With transition-state theory with Eckart tunneling on ωB97M-V//ωB97X-D3(BJ), we obtain for the vapor-phase conversion of Hf(C2H5)Cl3 and Zn(C2H5)2 into Hf(C2H5)2Cl2 and Zn(C2H5)Cl by exchange of ligands (remark: not checked against measurements; a lower saddle may exist; part of the path wasn't followed, so the barrier may be higher; overstated, as the saddle lies below the reactants) a log10 of the per-collision reaction probability at 100 °C in the high-pressure limit of -6.7, a log10 of the per-collision reaction probability at 200 °C in the high-pressure limit of -6.7, a log10 of the per-collision reaction probability at 300 °C in the high-pressure limit of -6.7 and a log10 of the per-collision reaction probability at 400 °C in the high-pressure limit of -6.7.

With transition-state theory with Eckart tunneling on ωB97M-V//ωB97X-D3(BJ), we obtain for the conversion of Ir(acac)(CO)2 to IrH(acac)(PH2)(CO)2 by vapor-phase oxidative addition of PH3 (acac: acetylacetonate) (remark: this method missed its lab check on rates; may be far slower at low pressure) a log10 of the per-collision reaction probability at 100 °C in the high-pressure limit of -16.3, a log10 of the per-collision reaction probability at 200 °C in the high-pressure limit of -13.7, a log10 of the per-collision reaction probability at 300 °C in the high-pressure limit of -12.0 and a log10 of the per-collision reaction probability at 400 °C in the high-pressure limit of -10.8.

Calculations on the oxidative addition reaction Ir(CH2CHCH2)(CO)3 + N2H4 → Ir(CH2CHCH2)(NH2)2(CO)3 in the gas phase with transition-state theory with Eckart tunneling on ωB97M-V//ωB97X-D3(BJ) (remark: this method missed its lab check on rates; may be far slower at low pressure) yield a log10 of the per-collision reaction probability at 100 °C in the high-pressure limit of -37.8, a log10 of the per-collision reaction probability at 200 °C in the high-pressure limit of -30.5, a log10 of the per-collision reaction probability at 300 °C in the high-pressure limit of -25.8 and a log10 of the per-collision reaction probability at 400 °C in the high-pressure limit of -22.4.

With transition-state theory with Eckart tunneling on ωB97M-V//ωB97X-D3(BJ), we obtain for the gas-phase oxidative addition WCp2 + H2S → WHCp2(SH) (remark: this method missed its lab check on rates; part of the path wasn't followed, so the barrier may be higher; needs a change of spin, so may be far slower; may be far slower at low pressure; a path in another spin may be far faster; strong spin-orbit coupling is left out) a base-10 logarithm of the probability of reaction per collision on the triplet surface at 100 °C in the high-pressure limit of -9.3, a base-10 logarithm of the probability of reaction per collision on the triplet surface at 200 °C in the high-pressure limit of -8.1, a base-10 logarithm of the probability of reaction per collision on the triplet surface at 300 °C in the high-pressure limit of -7.3 and a base-10 logarithm of the probability of reaction per collision on the triplet surface at 400 °C in the high-pressure limit of -6.8.

Calculations on the gas-phase protolysis MoO2(acac)2 + HCl → MoO2(acac)Cl + Hacac (Hacac: acetylacetone (enol), acac: acetylacetonate) with transition-state theory with Eckart tunneling on ωB97M-V//ωB97X-D3(BJ) (remark: this method missed its lab check on rates) yield a log10 of the per-collision reaction probability at 100 °C in the high-pressure limit of -9.3, a log10 of the per-collision reaction probability at 200 °C in the high-pressure limit of -8.2, a log10 of the per-collision reaction probability at 300 °C in the high-pressure limit of -7.5 and a log10 of the per-collision reaction probability at 400 °C in the high-pressure limit of -6.9.

Calculations on the vapor-phase conversion of GeCl3CH2CH3 and Zn(C2H5)2 into GeCl2(CH2CH3)2 and Zn(C2H5)Cl by exchange of ligands with transition-state theory with Eckart tunneling on ωB97M-V//ωB97X-D3(BJ) (remark: not checked against measurements) yield a log10 of the per-collision reaction probability at 100 °C in the high-pressure limit of -16.7, a log10 of the per-collision reaction probability at 200 °C in the high-pressure limit of -14.7, a log10 of the per-collision reaction probability at 300 °C in the high-pressure limit of -13.4 and a log10 of the per-collision reaction probability at 400 °C in the high-pressure limit of -12.4.

With transition-state theory with Eckart tunneling on ωB97M-V//ωB97X-D3(BJ), we obtain for the gas-phase ligand exchange Pt(MeCp)(CH3)3 + SiH(CH3)3 → PtH(MeCp)(CH3)2 + Si(CH3)4 (remark: not checked against measurements; part of the path wasn't followed, so the barrier may be higher; a far lower saddle may exist; another path may be far faster) a log10 of the per-collision reaction probability at 100 °C in the high-pressure limit of -32.3, a log10 of the per-collision reaction probability at 200 °C in the high-pressure limit of -27.0, a log10 of the per-collision reaction probability at 300 °C in the high-pressure limit of -23.5 and a log10 of the per-collision reaction probability at 400 °C in the high-pressure limit of -21.0.

Calculations on the vapor-phase conversion of WCl5 and GeH4 into WHCl4 and GeH3Cl by exchange of ligands with transition-state theory with Eckart tunneling on ωB97M-V//ωB97X-D3(BJ) (remark: not checked against measurements; strong spin-orbit coupling is left out) yield a log10 of the per-collision reaction probability at 100 °C in the high-pressure limit of -13.7, a log10 of the per-collision reaction probability at 200 °C in the high-pressure limit of -11.6, a log10 of the per-collision reaction probability at 300 °C in the high-pressure limit of -10.2 and a log10 of the per-collision reaction probability at 400 °C in the high-pressure limit of -9.2.

Calculations on the formation of Sn(CH2)(CH3)3 and H2 from Sn(CH3)4 and a free H atom via gas-phase abstraction with transition-state theory with Eckart tunneling on ωB97M-V//ωB97X-D3(BJ) yield a log10 of the per-collision reaction probability at 100 °C in the high-pressure limit of -6.6, a log10 of the per-collision reaction probability at 200 °C in the high-pressure limit of -5.6, a log10 of the per-collision reaction probability at 300 °C in the high-pressure limit of -4.9 and a log10 of the per-collision reaction probability at 400 °C in the high-pressure limit of -4.4.

Calculations on the abstraction reaction GeCl4 + GeH3 → GeCl3 + GeH3Cl in the gas phase with transition-state theory with Eckart tunneling on ωB97M-V//ωB97X-D3(BJ) yield a log10 of the per-collision reaction probability at 100 °C in the high-pressure limit of -8.1, a log10 of the per-collision reaction probability at 200 °C in the high-pressure limit of -7.0, a log10 of the per-collision reaction probability at 300 °C in the high-pressure limit of -6.4 and a log10 of the per-collision reaction probability at 400 °C in the high-pressure limit of -5.9.

With transition-state theory with Eckart tunneling on ωB97M-V//ωB97X-D3(BJ), we obtain for the gas-phase formation of GeCl3PH2 and HCl from GeCl4 and PH3 by protonolysis (remark: this method missed its lab check on rates) a log10 of the per-collision reaction probability at 100 °C in the high-pressure limit of -25.0, a log10 of the per-collision reaction probability at 200 °C in the high-pressure limit of -20.5, a log10 of the per-collision reaction probability at 300 °C in the high-pressure limit of -17.5 and a log10 of the per-collision reaction probability at 400 °C in the high-pressure limit of -15.4.

With transition-state theory with Eckart tunneling on ωB97M-V//ωB97X-D3(BJ), we obtain for Hf(N(CH3)2)4 + SiHCl3 → Hf(N(CH3)2)3(SiCl3) + HN(CH3)2 (silylation, gas phase) (remark: not checked against measurements) a log10 of the per-collision reaction probability at 100 °C in the high-pressure limit of -12.6, a log10 of the per-collision reaction probability at 200 °C in the high-pressure limit of -11.2, a log10 of the per-collision reaction probability at 300 °C in the high-pressure limit of -10.2 and a log10 of the per-collision reaction probability at 400 °C in the high-pressure limit of -9.6.

Calculations on the gas-phase protolysis SnCl2F2 + HF → SnClF3 + HCl with transition-state theory with Eckart tunneling on ωB97M-V//ωB97X-D3(BJ) (remark: this method missed its lab check on rates) yield a log10 of the per-collision reaction probability at 100 °C in the high-pressure limit of -11.2, a log10 of the per-collision reaction probability at 200 °C in the high-pressure limit of -9.7, a log10 of the per-collision reaction probability at 300 °C in the high-pressure limit of -8.7 and a log10 of the per-collision reaction probability at 400 °C in the high-pressure limit of -8.0.

Calculations on the gas-phase abstraction Ti(N(CH3)2)2Cl2 + SiCl3 → Ti(N(CH3)2)2Cl + SiCl4 with transition-state theory with Eckart tunneling on ωB97M-V//ωB97X-D3(BJ) (remark: not checked against measurements; overstated, as the saddle lies below the reactants) yield a log10 of the per-collision reaction probability at 100 °C in the high-pressure limit of -5.8, a log10 of the per-collision reaction probability at 200 °C in the high-pressure limit of -6.1, a log10 of the per-collision reaction probability at 300 °C in the high-pressure limit of -6.3 and a log10 of the per-collision reaction probability at 400 °C in the high-pressure limit of -6.4.

With transition-state theory with Eckart tunneling on ωB97M-V//ωB97X-D3(BJ), we obtain for the gas-phase formation of HfBrCl3 and HCl from HfCl4 and HBr by protonolysis (remark: this method missed its lab check on rates) a log10 of the per-collision reaction probability at 100 °C in the high-pressure limit of -7.4, a log10 of the per-collision reaction probability at 200 °C in the high-pressure limit of -6.6, a log10 of the per-collision reaction probability at 300 °C in the high-pressure limit of -6.0 and a log10 of the per-collision reaction probability at 400 °C in the high-pressure limit of -5.5.

With transition-state theory with Eckart tunneling on ωB97M-V//ωB97X-D3(BJ), we obtain for the gas-phase protolysis TaCl3I2 + HI → TaCl2I3 + HCl (remark: this method missed its lab check on rates) a log10 of the per-collision reaction probability at 100 °C in the high-pressure limit of -9.7, a log10 of the per-collision reaction probability at 200 °C in the high-pressure limit of -8.6, a log10 of the per-collision reaction probability at 300 °C in the high-pressure limit of -7.8 and a log10 of the per-collision reaction probability at 400 °C in the high-pressure limit of -7.3.

With transition-state theory with Eckart tunneling on ωB97M-V//ωB97X-D3(BJ), we obtain for the vapor-phase conversion of SiBr4 and Ga(CH3)3 into SiBr3CH3 and Ga(CH3)2Br by exchange of ligands (remark: not checked against measurements) a log10 of the per-collision reaction probability at 100 °C in the high-pressure limit of -20.7, a log10 of the per-collision reaction probability at 200 °C in the high-pressure limit of -17.6, a log10 of the per-collision reaction probability at 300 °C in the high-pressure limit of -15.5 and a log10 of the per-collision reaction probability at 400 °C in the high-pressure limit of -13.9.

Calculations on the gas-phase abstraction step Ni(TMEDA)Cl2 + F → Ni(CH3N(CH3)CH2CHN(CH3)CH3)Cl2 + HF (tmeda: tetramethylethylenediamine) with transition-state theory with Eckart tunneling on ωB97M-V//ωB97X-D3(BJ) (remark: not checked against measurements; in ωB97M-V at 300 °C it's limited by collisions, so only an upper bound; spin-contaminated; part of the path wasn't followed, so the barrier may be higher; overstated, as the saddle lies below the reactants) yield a log10 of the per-collision reaction probability at 100 °C in the high-pressure limit of 0.0, a log10 of the per-collision reaction probability at 200 °C in the high-pressure limit of 0.0, a log10 of the per-collision reaction probability at 300 °C in the high-pressure limit of 0.0 and a log10 of the per-collision reaction probability at 400 °C in the high-pressure limit of 0.0.

Calculations on the gas-phase ligand exchange Mo((CH3)3CN)2(N(CH3)2)2 + AlH3 → MoH((CH3)3CN)2(N(CH3)2) + AlH2(N(CH3)2) with transition-state theory with Eckart tunneling on ωB97M-V//ωB97X-D3(BJ) (ωB97X-V for some structures) (remark: not checked against measurements; in ωB97M-V at 300 °C it's limited by collisions, so only an upper bound; overstated, as the saddle lies below the reactants; the pair may be trapped as a complex) yield a log10 of the per-collision reaction probability at 100 °C in the high-pressure limit of 0.0, a log10 of the per-collision reaction probability at 200 °C in the high-pressure limit of 0.0, a log10 of the per-collision reaction probability at 300 °C in the high-pressure limit of 0.0 and a log10 of the per-collision reaction probability at 400 °C in the high-pressure limit of 0.0.

With transition-state theory with Eckart tunneling on ωB97M-V//ωB97X-D3(BJ), we obtain for the gas-phase formation of Ta(OH)3Cl2 and HCl from Ta(OH)2Cl3 and H2O by protonolysis (remark: this method missed its lab check on rates) a log10 of the per-collision reaction probability at 100 °C in the high-pressure limit of -4.9, a log10 of the per-collision reaction probability at 200 °C in the high-pressure limit of -4.8, a log10 of the per-collision reaction probability at 300 °C in the high-pressure limit of -4.7 and a log10 of the per-collision reaction probability at 400 °C in the high-pressure limit of -4.6.

Calculations on the abstraction reaction SiCl4 + GeH3 → SiCl3 + GeH3Cl in the gas phase with transition-state theory with Eckart tunneling on ωB97M-V//ωB97X-D3(BJ) yield a log10 of the per-collision reaction probability at 100 °C in the high-pressure limit of -15.6, a log10 of the per-collision reaction probability at 200 °C in the high-pressure limit of -12.9, a log10 of the per-collision reaction probability at 300 °C in the high-pressure limit of -11.2 and a log10 of the per-collision reaction probability at 400 °C in the high-pressure limit of -10.0.

With transition-state theory with Eckart tunneling on ωB97M-V//ωB97X-D3(BJ), we obtain for the vapor-phase conversion of SiHCl3 and SnCl4 into SiCl4 and SnHCl3 by exchange of ligands (remark: not checked against measurements) a log10 of the per-collision reaction probability at 100 °C in the high-pressure limit of -26.4, a log10 of the per-collision reaction probability at 200 °C in the high-pressure limit of -22.0, a log10 of the per-collision reaction probability at 300 °C in the high-pressure limit of -19.1 and a log10 of the per-collision reaction probability at 400 °C in the high-pressure limit of -17.1.

With transition-state theory with Eckart tunneling on ωB97M-V//ωB97X-D3(BJ), we obtain for the gas-phase protolysis Pt(CH3)3Cp + CH3C(O)OH → Pt(CH3C(O)O)(CH3)2Cp + CH4 (remark: this method missed its lab check on rates) a log10 of the per-collision reaction probability at 100 °C in the high-pressure limit of -23.4, a log10 of the per-collision reaction probability at 200 °C in the high-pressure limit of -19.9, a log10 of the per-collision reaction probability at 300 °C in the high-pressure limit of -17.6 and a log10 of the per-collision reaction probability at 400 °C in the high-pressure limit of -15.9.

Calculations on Rh(acac)(cod) + SiH2Cl2 → Rh(SiH2Cl)(acac)(cod)Cl (gas phase, oxidative addition) (acac: acetylacetonate, cod: 1,5-cyclooctadiene) with transition-state theory with Eckart tunneling on ωB97M-V//ωB97X-D3(BJ) (remark: this method missed its lab check on rates; a lower saddle may exist; may be far slower at low pressure) yield a log10 of the per-collision reaction probability at 100 °C in the high-pressure limit of -15.2, a log10 of the per-collision reaction probability at 200 °C in the high-pressure limit of -13.3, a log10 of the per-collision reaction probability at 300 °C in the high-pressure limit of -12.1 and a log10 of the per-collision reaction probability at 400 °C in the high-pressure limit of -11.2.

Calculations on the gas-phase insertion reaction of SiF2 with SiH2I2 giving SiHF2SiHI2 with transition-state theory with Eckart tunneling on ωB97M-V//ωB97X-D3(BJ) (remark: this method missed its lab check on rates; may be far slower at low pressure) yield a log10 of the per-collision reaction probability at 100 °C in the high-pressure limit of -21.6, a log10 of the per-collision reaction probability at 200 °C in the high-pressure limit of -18.1, a log10 of the per-collision reaction probability at 300 °C in the high-pressure limit of -15.8 and a log10 of the per-collision reaction probability at 400 °C in the high-pressure limit of -14.2.

Calculations on the gas-phase insertion SiH2I2 + GeH2 → GeH3SiHI2 with transition-state theory with Eckart tunneling on ωB97M-V//ωB97X-D3(BJ) (remark: this method missed its lab check on rates; part of the path wasn't followed, so the barrier may be higher; overstated, as the saddle lies below the reactants; may be far slower at low pressure) yield a log10 of the per-collision reaction probability at 100 °C in the high-pressure limit of -1.1, a log10 of the per-collision reaction probability at 200 °C in the high-pressure limit of -1.8, a log10 of the per-collision reaction probability at 300 °C in the high-pressure limit of -2.2 and a log10 of the per-collision reaction probability at 400 °C in the high-pressure limit of -2.4.

Calculations on the gas-phase insertion reaction of SiF2 with SiH(CH3)3 giving CH3Si(CH3)2SiHF2 with transition-state theory with Eckart tunneling on ωB97M-V//ωB97X-D3(BJ) (remark: this method missed its lab check on rates; may be far slower at low pressure) yield a log10 of the per-collision reaction probability at 100 °C in the high-pressure limit of -19.3, a log10 of the per-collision reaction probability at 200 °C in the high-pressure limit of -16.2, a log10 of the per-collision reaction probability at 300 °C in the high-pressure limit of -14.3 and a log10 of the per-collision reaction probability at 400 °C in the high-pressure limit of -12.8.

Calculations on the gas-phase oxygen transfer Rh(acac)(cod) + N2O → RhO(acac)(cod) + N2 (acac: acetylacetonate, cod: 1,5-cyclooctadiene) with transition-state theory with Eckart tunneling on ωB97M-V//ωB97X-D3(BJ) (remark: this method missed its lab check on rates; needs a change of spin, so may be far slower; a far lower saddle may exist) yield a base-10 logarithm of the probability of reaction per collision on the triplet surface at 100 °C in the high-pressure limit of -27.0, a base-10 logarithm of the probability of reaction per collision on the triplet surface at 200 °C in the high-pressure limit of -22.1, a base-10 logarithm of the probability of reaction per collision on the triplet surface at 300 °C in the high-pressure limit of -18.8 and a base-10 logarithm of the probability of reaction per collision on the triplet surface at 400 °C in the high-pressure limit of -16.5.

Calculations on the gas-phase formation of SiH2IOCH2CH3 and HI from SiH2I2 and CH3CH2OH by protonolysis with transition-state theory with Eckart tunneling on ωB97M-V//ωB97X-D3(BJ) (remark: this method missed its lab check on rates) yield a log10 of the per-collision reaction probability at 100 °C in the high-pressure limit of -8.5, a log10 of the per-collision reaction probability at 200 °C in the high-pressure limit of -8.0, a log10 of the per-collision reaction probability at 300 °C in the high-pressure limit of -7.6 and a log10 of the per-collision reaction probability at 400 °C in the high-pressure limit of -7.3.

With transition-state theory with Eckart tunneling on ωB97M-V//ωB97X-D3(BJ), we obtain for the gas-phase formation of NbH3Cl2 and HCl from NbH2Cl3 and H2 by protonolysis (remark: this method missed its lab check on rates) a log10 of the per-collision reaction probability at 100 °C in the high-pressure limit of -20.3, a log10 of the per-collision reaction probability at 200 °C in the high-pressure limit of -16.8, a log10 of the per-collision reaction probability at 300 °C in the high-pressure limit of -14.5 and a log10 of the per-collision reaction probability at 400 °C in the high-pressure limit of -12.9.

Calculations on the vapor-phase conversion of MoBr4 to Mo(CH3N(CH3)NH)Br3 by protonolysis with (CH3)2NNH2 (byproduct HBr) with transition-state theory with Eckart tunneling on ωB97M-V//ωB97X-D3(BJ) (remark: this method missed its lab check on rates; overstated, as the saddle lies below the reactants) yield a log10 of the per-collision reaction probability at 100 °C in the high-pressure limit of -3.2, a log10 of the per-collision reaction probability at 200 °C in the high-pressure limit of -3.7, a log10 of the per-collision reaction probability at 300 °C in the high-pressure limit of -4.0 and a log10 of the per-collision reaction probability at 400 °C in the high-pressure limit of -4.2.

With transition-state theory with Eckart tunneling on ωB97M-V//ωB97X-D3(BJ), we obtain for the gas-phase ligand exchange SiH(N(CH3)2)3 + BH3 ⟶ SiH2(N(CH3)2)2 + BH2N(CH3)2 (remark: not checked against measurements; overstated, as the saddle lies below the reactants) a log10 of the per-collision reaction probability at 100 °C in the high-pressure limit of -0.4, a log10 of the per-collision reaction probability at 200 °C in the high-pressure limit of -1.2, a log10 of the per-collision reaction probability at 300 °C in the high-pressure limit of -1.8 and a log10 of the per-collision reaction probability at 400 °C in the high-pressure limit of -2.3.